* Ru3Ir [Imm2], (100) facet, 6.8 Å thin film: DFT (LDA) calculated bandgap 0.00 eV